Relaxed structures from a DFT study of Y on Si's site in SiC (P63mc)

They can include metastable forms and reference structures, such as a clean host or a free molecule. Learned potentials proposed many of the starting structures, and made any amorphous part.

A periodic cell (C80Si79Y, charge -1), relaxed in HSE06:
160
Lattice="-6.1558 10.6622 0 7.6948 -2.6655 -10.0772 -12.3116 -5.3311 0" pbc="T T T"
Si -6.152 -5.301 -10.073
Si -3.11 -5.328 -10.076
Si -9.2 -0.001 -10.075
Si -6.162 -0.03 -10.074
Si 0.003 0.002 -10.074
Si 4.609 2.654 -10.076
C -6.158 -5.324 -8.183
C -3.085 -5.331 -8.186
C -7.697 -2.67 -8.185
C -4.617 -2.664 -8.188
C -1.539 -2.667 -8.189
C 1.541 -2.669 -8.193
C 4.619 -2.667 -8.192
C -9.227 -0.002 -8.186
C -6.157 -0.007 -8.184
C -3.077 0.001 -8.188
C 0.004 0.002 -8.185
C 3.075 -0.004 -8.193
C -10.771 2.665 -8.189
C -7.694 2.664 -8.195
C -4.617 2.666 -8.197
C -1.538 2.669 -8.193
C 1.537 2.667 -8.191
C -6.156 5.329 -8.198
C 0.003 5.332 -8.19
C -3.077 5.33 -7.916
Si -4.62 -6.221 -7.558
Si -6.153 -3.55 -7.55
Si -3.08 -3.552 -7.556
Si 0.006 -3.56 -7.565
Si -7.695 -0.892 -7.554
Si -4.614 -0.89 -7.554
Si -1.536 -0.888 -7.562
Si 1.537 -0.894 -7.558
Si 4.614 -0.892 -7.563
Si -9.232 1.777 -7.56
Si -6.153 1.778 -7.566
Si -3.078 1.785 -7.564
Si -0.004 1.779 -7.558
Si 3.072 1.772 -7.563
Si -7.692 4.443 -7.567
Si 1.54 4.445 -7.558
Si -0.001 7.107 -7.557
Si -4.619 4.44 -7.516
Si -1.535 4.443 -7.511
Si -3.077 7.109 -7.512
C -7.7 -6.22 -5.671
C -9.242 -3.56 -5.673
C -6.152 -3.55 -5.654
C -3.08 -3.552 -5.659
C -10.767 -0.889 -5.661
C -7.695 -0.891 -5.664
C -4.614 -0.891 -5.658
C -1.538 -0.888 -5.669
C 1.535 -0.889 -5.662
C -12.312 1.776 -5.658
C -9.233 1.776 -5.664
C -6.157 1.778 -5.675
C -3.078 1.788 -5.669
C -0.001 1.774 -5.662
C -10.775 4.441 -5.667
C -7.694 4.44 -5.675
C -6.147 7.102 -5.67
C -4.642 4.427 -5.625
C -1.51 4.43 -5.621
C -3.076 7.137 -5.623
Si -6.164 -5.336 -5.051
Si -7.705 -2.672 -5.051
Si -1.527 -2.671 -5.054
Si -6.156 0.007 -5.053
Si -3.075 0.013 -5.053
Si -9.228 5.326 -5.054
Si -3.077 5.33 -5.057
Si -4.614 -2.664 -5.003
Si -12.302 0 -5.023
Si -9.23 -0.001 -5.037
Si -0.002 -0.001 -5.038
Si 3.074 -0.004 -5.042
Si -13.849 2.671 -5.026
Si -10.773 2.666 -5.037
Si -7.693 2.666 -5.045
Si -4.623 2.661 -5.029
Si -1.534 2.663 -5.026
Si 1.536 2.664 -5.041
Si -6.162 5.327 -5.029
Si -4.617 8.001 -5.026
C -9.239 -5.335 -3.152
C -10.782 -2.666 -3.153
C -7.72 -2.677 -3.18
C -6.158 0.02 -3.181
C -3.073 0.025 -3.18
C -7.692 2.667 -3.158
C -12.331 5.315 -3.18
C -9.215 5.32 -3.182
C -3.078 5.329 -3.153
C -7.67 7.988 -3.181
C -4.615 -2.664 -3.086
C -12.305 0.006 -3.138
C -9.232 0 -3.146
C -0.002 -0.001 -3.147
C -13.846 2.661 -3.143
C -10.769 2.668 -3.147
C -4.618 2.661 -3.143
C -1.539 2.667 -3.143
C -6.157 5.332 -3.143
C -4.614 7.996 -3.142
Si -10.775 -4.443 -2.519
Si -7.696 -4.445 -2.531
Si -12.316 -1.773 -2.515
Si -9.245 -1.78 -2.517
Si -6.22 -1.743 -2.543
Si -3.01 -1.738 -2.543
Si -13.855 0.884 -2.517
Si -10.769 0.892 -2.511
Si -7.693 0.895 -2.517
Si -4.616 0.883 -2.527
Si -1.537 0.897 -2.511
Si -12.314 3.547 -2.512
Si -15.384 3.55 -2.517
Si -9.226 3.553 -2.518
Si -6.156 3.554 -2.519
Si -3.081 3.554 -2.519
Si -10.774 6.148 -2.542
Si -7.697 6.223 -2.527
Si -4.614 6.218 -2.519
Si -6.147 8.883 -2.512
C -6.445 -1.619 -0.745
C -2.777 -1.605 -0.745
C -10.778 5.892 -0.744
C -10.769 -4.439 -0.625
C -12.324 -1.758 -0.622
C -9.303 -1.778 -0.624
C -13.864 0.868 -0.622
C -10.776 0.891 -0.62
C -7.717 0.93 -0.623
C -4.616 0.877 -0.631
C -1.503 0.95 -0.618
C -12.34 3.494 -0.62
C -9.206 3.516 -0.623
C -15.368 3.551 -0.623
C -6.154 3.556 -0.624
C -3.087 3.551 -0.623
C -13.847 6.22 -0.635
C -7.7 6.227 -0.631
C -4.614 6.218 -0.622
C -6.084 8.885 -0.62
Y -10.765 8.002 -0.084
Si -12.302 -5.327 -0.003
Si -7.756 -2.645 -0.023
Si -12.313 0.006 0
Si -9.24 0.002 -0.005
Si -6.202 0.028 -0.019
Si -3.022 0.04 -0.017
Si -10.769 2.663 -0.003
Si -4.621 2.657 -0.006
Si -15.383 5.331 -0.007
Si -12.322 5.268 -0.021
Si -9.229 5.279 -0.018
Si -6.159 5.335 -0.005
Si -7.63 8.023 -0.016

A periodic cell (C80Si79Y, charge +1), relaxed in HSE06:
160
Lattice="-6.1558 10.6622 0 7.6948 -2.6655 -10.0772 -12.3116 -5.3311 0" pbc="T T T"
Si -0.109 -5.361 -10.056
Si -6.152 -5.297 -10.069
Si -3.111 -5.335 -10.071
Si -4.621 -2.66 -10.076
Si -1.56 -2.661 -10.075
Si -9.2 -0.011 -10.072
Si -6.16 -0.025 -10.073
Si 0.002 0.011 -10.07
Si 3.078 0.006 -10.076
Si -10.753 2.671 -10.073
Si 4.614 2.657 -10.074
Si 1.499 -2.575 -10.048
Si 4.668 -2.566 -10.048
Si 0.111 5.302 -10.049
C -6.157 -5.326 -8.182
C -3.083 -5.331 -8.184
C -7.696 -2.67 -8.184
C -4.618 -2.665 -8.187
C -1.541 -2.668 -8.188
C 1.541 -2.666 -8.182
C 4.62 -2.664 -8.181
C -9.231 -0.003 -8.187
C -6.157 -0.006 -8.184
C -3.078 0 -8.187
C 0.004 -0.001 -8.186
C 3.077 -0.005 -8.191
C -10.771 2.665 -8.189
C -7.695 2.663 -8.193
C -4.619 2.663 -8.191
C -1.536 2.664 -8.188
C 1.538 2.663 -8.19
C -6.159 5.326 -8.187
C 0.005 5.328 -8.18
C -3.077 5.332 -8.017
Si -4.619 -6.221 -7.554
Si -3.084 -3.552 -7.555
Si -0.002 -3.558 -7.559
Si -6.152 -3.549 -7.551
Si -7.694 -0.892 -7.557
Si -4.616 -0.89 -7.558
Si -1.538 -0.886 -7.562
Si -9.231 1.774 -7.557
Si -6.154 1.776 -7.564
Si -3.078 1.781 -7.563
Si -0.002 1.777 -7.555
Si 3.074 1.774 -7.561
Si -7.7 4.436 -7.554
Si 0.008 7.107 -7.55
Si 1.539 -0.884 -7.547
Si 4.616 -0.882 -7.549
Si -4.61 4.437 -7.533
Si -1.544 4.439 -7.529
Si 1.546 4.437 -7.548
Si -3.075 7.101 -7.517
C -7.698 -6.219 -5.664
C -9.243 -3.561 -5.672
C -3.081 -3.55 -5.652
C -10.769 -0.89 -5.659
C -7.697 -0.889 -5.666
C -4.615 -0.888 -5.656
C -1.536 -0.888 -5.67
C 1.537 -0.889 -5.659
C -12.311 1.777 -5.659
C -9.234 1.777 -5.664
C -6.158 1.783 -5.673
C -3.078 1.789 -5.67
C -0.001 1.775 -5.662
C -10.774 4.442 -5.663
C -7.695 4.442 -5.668
C -6.146 7.102 -5.671
C -6.152 -3.55 -5.648
C -4.632 4.434 -5.64
C -1.52 4.436 -5.638
C -3.075 7.127 -5.634
Si -7.71 -2.67 -5.063
Si -1.524 -2.67 -5.065
Si -6.159 0.013 -5.067
Si -3.073 0.017 -5.067
Si -6.161 -5.336 -5.046
Si -4.616 -2.66 -5.022
Si -12.307 -0.001 -5.029
Si -9.234 0.001 -5.042
Si 0.001 0.001 -5.042
Si 3.075 -0.002 -5.039
Si -13.848 2.669 -5.028
Si -10.773 2.666 -5.037
Si -7.696 2.667 -5.046
Si -4.621 2.666 -5.038
Si -1.535 2.668 -5.036
Si 1.534 2.663 -5.042
Si -9.23 5.326 -5.049
Si -6.157 5.326 -5.035
Si -3.076 5.329 -5.048
Si -4.613 7.998 -5.032
C -9.237 -5.334 -3.15
C -10.783 -2.667 -3.154
C -7.727 -2.677 -3.182
C -9.237 0.002 -3.15
C -6.162 0.03 -3.183
C -3.068 0.033 -3.182
C 0.001 0 -3.15
C -7.694 2.671 -3.158
C -12.327 5.321 -3.168
C -9.22 5.325 -3.17
C -3.078 5.329 -3.152
C -7.663 7.987 -3.183
C -4.616 -2.653 -3.055
C -12.308 0.005 -3.143
C -13.847 2.662 -3.145
C -10.771 2.669 -3.147
C -4.617 2.664 -3.147
C -1.538 2.672 -3.149
C -6.155 5.332 -3.146
C -4.61 7.994 -3.147
Si -6.236 -1.733 -2.61
Si -2.997 -1.731 -2.611
Si -10.772 -4.441 -2.521
Si -7.699 -4.449 -2.53
Si -12.315 -1.77 -2.521
Si -9.256 -1.775 -2.531
Si -13.854 0.885 -2.518
Si -10.776 0.894 -2.516
Si -7.706 0.904 -2.534
Si -4.616 0.894 -2.538
Si -1.525 0.908 -2.529
Si -15.383 3.55 -2.519
Si -12.316 3.545 -2.513
Si -9.23 3.552 -2.519
Si -6.156 3.555 -2.523
Si -3.078 3.557 -2.522
Si -10.774 6.141 -2.527
Si -7.691 6.215 -2.529
Si -4.612 6.217 -2.52
Si -6.135 8.886 -2.528
C -6.545 -1.568 -0.759
C -2.68 -1.563 -0.759
C -10.775 5.972 -0.7
C -10.766 -4.44 -0.625
C -12.319 -1.765 -0.625
C -9.291 -1.771 -0.632
C -13.861 0.872 -0.623
C -10.78 0.89 -0.623
C -7.724 0.914 -0.635
C -4.614 0.869 -0.632
C -1.5 0.933 -0.63
C -15.377 3.549 -0.625
C -12.335 3.512 -0.621
C -9.215 3.523 -0.625
C -6.153 3.549 -0.626
C -3.084 3.548 -0.625
C -13.847 6.215 -0.632
C -7.697 6.216 -0.629
C -4.615 6.215 -0.623
C -6.1 8.892 -0.631
Y -10.767 8.119 -0.194
Si -10.775 2.662 0
Si -15.39 5.322 -0.001
Si -12.318 5.279 -0.003
Si -9.23 5.288 0.001
Si -6.149 5.325 0

A periodic cell (C80Si79Y, charge +1), relaxed in HSE06:
160
Lattice="-6.1558 10.6622 0 7.6948 -2.6655 -10.0772 -12.3116 -5.3311 0" pbc="T T T"
Si -3.077 -5.328 -10.059
Si 4.617 -2.665 -10.075
Si -3.081 -0.002 -10.074
Si 0.002 0.002 -10.072
Si -4.621 2.666 -10.073
Si 1.544 2.669 -10.067
Si -3.076 5.334 -10.072
Si 0.005 5.334 -10.067
C -6.175 -5.323 -8.208
C -7.699 -2.665 -8.19
C 1.543 -2.661 -8.188
C 4.618 -2.663 -8.185
C -4.643 -2.647 -8.222
C -1.515 -2.64 -8.218
C -9.235 -0.002 -8.19
C -6.163 -0.002 -8.199
C -3.083 0.001 -8.183
C 0.008 0.009 -8.187
C 3.072 0.003 -8.191
C -10.776 2.649 -8.206
C -7.693 2.636 -8.222
C -4.619 2.664 -8.183
C -1.538 2.666 -8.19
C 1.543 2.667 -8.182
C -6.124 5.342 -8.219
C -3.067 5.337 -8.186
C 0.002 5.331 -8.184
C -3.07 -5.324 -8.091
Si -4.69 -6.259 -7.564
Si -6.166 -3.555 -7.568
Si -3.079 -3.462 -7.648
Si 0.007 -3.548 -7.578
Si -7.699 -0.89 -7.562
Si -4.627 -0.876 -7.571
Si -1.53 -0.865 -7.568
Si 1.538 -0.883 -7.557
Si 4.603 -0.886 -7.555
Si -9.24 1.772 -7.568
Si -6.15 1.764 -7.571
Si -3.074 1.78 -7.559
Si 0.003 1.785 -7.558
Si 3.075 1.777 -7.556
Si -7.617 4.398 -7.648
Si -4.593 4.442 -7.569
Si -1.532 4.439 -7.558
Si 1.539 4.443 -7.556
Si -3.074 7.111 -7.557
Si -0.006 7.099 -7.551
C -3.091 -3.108 -5.796
C -7.316 4.212 -5.797
C -7.75 -6.218 -5.661
C -9.241 -3.556 -5.66
C -6.163 -3.56 -5.667
C -10.772 -0.889 -5.661
C -7.702 -0.892 -5.663
C -4.632 -0.851 -5.673
C 1.521 -0.889 -5.662
C -1.522 -0.832 -5.67
C -12.34 1.733 -5.658
C -6.13 1.747 -5.673
C -9.243 1.778 -5.667
C -3.072 1.779 -5.663
C 0.006 1.791 -5.662
C -10.996 4.316 -5.738
C -4.561 4.435 -5.672
C -1.533 4.429 -5.663
C -6.172 7.101 -5.672
C -3.085 7.107 -5.663
Y -9.136 5.389 -5.232
Si -6.209 -5.353 -5.039
Si -10.77 -2.659 -5.036
Si -7.71 -2.669 -5.036
Si -4.697 -2.599 -5.01
Si -1.478 -2.572 -5.012
Si -9.242 -0.007 -5.036
Si -6.175 -0.01 -5.028
Si -3.08 0.017 -5.036
Si 0.016 0.031 -5.031
Si 3.052 0.001 -5.033
Si -10.821 2.634 -5.038
Si -7.677 2.566 -5.011
Si -4.602 2.659 -5.037
Si -1.535 2.665 -5.035
Si -6.046 5.341 -5.012
Si -3.044 5.336 -5.036
Si -0.006 5.31 -5.034
Si -4.612 8.003 -5.038
Si -1.547 7.996 -5.041
C -3.081 0.001 -3.152
C -13.854 2.666 -3.154
C -4.618 2.666 -3.153
C -3.077 5.332 -3.152
C -4.622 7.995 -3.154
C -9.244 -5.329 -3.144
C -10.774 -2.664 -3.147
C -7.699 -2.665 -3.146
C -4.622 -2.666 -3.142
C -12.314 -0.007 -3.144
C -9.236 0 -3.146
C -6.159 0 -3.148
C 0 0.005 -3.143
C -10.778 2.663 -3.148
C -7.699 2.664 -3.143
C -1.539 2.665 -3.146
C -12.318 5.33 -3.148
C -6.155 5.333 -3.144
C -7.695 7.999 -3.144
C -9.234 5.333 -2.976
Si -10.775 -4.435 -2.51
Si -7.698 -4.446 -2.52
Si -12.311 -1.781 -2.513
Si -9.24 -1.778 -2.516
Si -6.162 -1.775 -2.512
Si -3.081 -1.772 -2.513
Si -13.852 0.89 -2.525
Si -10.778 0.89 -2.52
Si -7.697 0.885 -2.512
Si -4.618 0.89 -2.518
Si -1.542 0.89 -2.516
Si -15.391 3.552 -2.526
Si -12.315 3.554 -2.519
Si -9.245 3.559 -2.49
Si -6.155 3.552 -2.515
Si -3.079 3.556 -2.521
Si -10.776 6.21 -2.49
Si -7.701 6.218 -2.478
Si -4.611 6.223 -2.511
Si -6.151 8.89 -2.512
C -10.775 -4.435 -0.609
C -12.31 -1.781 -0.61
C -9.236 -1.776 -0.615
C -6.15 -1.769 -0.627
C -13.858 0.891 -0.635
C -10.775 0.888 -0.627
C -7.687 0.893 -0.628
C -4.615 0.891 -0.625
C -1.542 0.888 -0.625
C -15.393 3.547 -0.637
C -9.236 3.536 -0.599
C -12.313 3.555 -0.623
C -6.158 3.558 -0.624
C -3.083 3.557 -0.631
C -13.854 6.22 -0.628
C -10.79 6.23 -0.598
C -7.678 6.23 -0.595
C -4.616 6.22 -0.623
C -9.232 8.885 -0.622
C -6.154 8.885 -0.626
Si -7.682 -2.661 -0.025
Si -12.324 0.008 -0.027
Si -9.225 0.012 -0.025
Si -6.151 0.005 -0.002
Si -0.005 -0.005 -0.007
Si -13.853 2.665 -0.011
Si -4.62 2.669 -0.002
Si -1.551 2.667 -0.01
Si -15.39 5.319 -0.027
Si -9.235 5.331 -0.008
Si -3.08 5.332 -0.004
Si -4.618 7.995 -0.003

A periodic cell (C80Si79Y, charge -1), relaxed in HSE06:
160
Lattice="-6.1558 10.6622 0 7.6948 -2.6655 -10.0772 -12.3116 -5.3311 0" pbc="T T T"
Si -3.081 -0.008 -10.061
Si 0.003 -0.003 -10.065
Si -4.626 2.67 -10.061
Si 1.548 2.67 -10.066
Si -3.079 5.339 -10.064
Si 0.008 5.336 -10.066
Si -3.077 -5.328 -10.042
C -6.18 -5.321 -8.221
C -7.697 -2.663 -8.193
C -4.635 -2.652 -8.22
C 1.545 -2.659 -8.191
C 4.619 -2.662 -8.187
C -1.518 -2.647 -8.219
C -9.233 -0.001 -8.194
C -6.159 0 -8.196
C -3.084 -0.003 -8.175
C 0.007 0.007 -8.182
C 3.072 0.004 -8.193
C -10.777 2.643 -8.22
C -7.693 2.645 -8.22
C -4.622 2.665 -8.175
C -1.538 2.665 -8.191
C 1.546 2.667 -8.18
C -6.13 5.343 -8.22
C -3.068 5.339 -8.181
C 0.002 5.332 -8.183
C -3.078 -5.329 -8.124
Si -4.683 -6.256 -7.582
Si -6.155 -3.554 -7.57
Si 0.002 -3.551 -7.57
Si -3.075 -3.479 -7.581
Si -7.695 -0.887 -7.561
Si -4.626 -0.887 -7.552
Si -1.533 -0.878 -7.552
Si 1.537 -0.884 -7.555
Si 4.607 -0.883 -7.557
Si -9.234 1.78 -7.57
Si -6.159 1.771 -7.552
Si -3.077 1.778 -7.554
Si 0.003 1.784 -7.557
Si 3.08 1.778 -7.555
Si -7.63 4.41 -7.581
Si -4.606 4.447 -7.553
Si -1.533 4.439 -7.557
Si 1.543 4.446 -7.557
Si -3.075 7.113 -7.554
Si -0.002 7.102 -7.552
C -3.071 -3.224 -5.782
C -11.072 4.272 -5.785
C -7.406 4.287 -5.782
C -7.767 -6.216 -5.663
C -9.234 -3.552 -5.661
C -6.151 -3.558 -5.672
C -10.762 -0.883 -5.662
C -7.697 -0.889 -5.664
C 1.521 -0.884 -5.661
C -4.645 -0.85 -5.66
C -1.507 -0.827 -5.659
C -12.347 1.717 -5.659
C -6.135 1.736 -5.66
C -9.234 1.787 -5.672
C -3.072 1.778 -5.661
C 0.015 1.799 -5.661
C -4.548 4.446 -5.661
C -1.526 4.425 -5.663
C -6.159 7.109 -5.674
C -3.081 7.109 -5.662
Si -6.22 -5.355 -5.059
Si -4.62 -2.611 -5.057
Si -1.528 -2.6 -5.059
Si -10.827 2.626 -5.058
Si -7.649 2.639 -5.058
Y -9.241 5.328 -5.121
Si -6.095 5.312 -5.059
Si -10.763 -2.653 -5.039
Si -7.691 -2.667 -5.042
Si -9.23 0.008 -5.042
Si -6.159 0 -5.036
Si -3.081 0.005 -5.045
Si 0.01 0.032 -5.036
Si 3.045 0.003 -5.036
Si -4.611 2.665 -5.047
Si -1.536 2.662 -5.039
Si -3.045 5.332 -5.042
Si -0.004 5.303 -5.037
Si -4.623 7.997 -5.046
Si -1.547 7.996 -5.045
C -4.614 -2.667 -3.154
C -9.231 0.004 -3.15
C -3.079 0 -3.153
C -13.849 2.668 -3.155
C -10.773 2.668 -3.154
C -7.696 2.671 -3.154
C -4.617 2.668 -3.155
C -12.312 5.332 -3.155
C -6.154 5.334 -3.156
C -3.071 5.335 -3.154
C -7.694 7.999 -3.156
C -4.618 7.997 -3.157
C -9.241 -5.326 -3.146
C -10.769 -2.661 -3.15
C -7.693 -2.663 -3.15
C -12.31 -0.006 -3.147
C -6.157 0.001 -3.148
C 0.004 0.009 -3.146
C -1.537 2.666 -3.149
C -9.234 5.333 -2.874
Si -10.773 -4.434 -2.511
Si -7.692 -4.444 -2.523
Si -12.308 -1.779 -2.513
Si -9.233 -1.774 -2.517
Si -6.149 -1.775 -2.523
Si -3.077 -1.78 -2.522
Si -13.849 0.892 -2.525
Si -10.772 0.894 -2.522
Si -7.69 0.897 -2.523
Si -4.617 0.89 -2.524
Si -1.541 0.888 -2.522
Si -15.391 3.554 -2.528
Si -12.309 3.558 -2.521
Si -9.234 3.553 -2.472
Si -6.159 3.56 -2.523
Si -3.08 3.558 -2.528
Si -10.775 6.222 -2.471
Si -7.691 6.223 -2.475
Si -4.616 6.219 -2.526
Si -6.157 8.886 -2.527
C -10.773 -4.435 -0.617
C -12.31 -1.78 -0.618
C -9.235 -1.775 -0.619
C -6.149 -1.769 -0.632
C -13.853 0.893 -0.636
C -10.774 0.887 -0.629
C -7.686 0.893 -0.632
C -4.613 0.893 -0.627
C -1.541 0.889 -0.631
C -9.235 3.524 -0.581
C -15.389 3.551 -0.638
C -12.309 3.557 -0.62
C -6.159 3.56 -0.624
C -3.084 3.56 -0.637
C -13.853 6.221 -0.629
C -10.8 6.236 -0.58
C -7.668 6.235 -0.584
C -4.612 6.221 -0.629
C -9.23 8.884 -0.622
C -6.152 8.884 -0.636
Si -7.684 -2.659 -0.014
Si -12.319 0.004 -0.014
Si -9.224 0.009 -0.014
Si -6.152 0.005 -0.004
Si -3.076 0.001 -0.001
Si -0.001 -0.006 -0.015
Si -13.85 2.667 -0.005
Si -4.62 2.671 -0.005
Si -1.549 2.67 -0.015
Si -15.39 5.325 -0.015
Si -9.234 5.332 -0.016
Si -3.077 5.334 -0.007
Si -4.615 7.997 -0.007
